compound; symmetry; system; theory; calculated smallest direct gap [eV]
rhombohedral KCN; R3m; at 10 gigapascals; RS-DDH; 9.070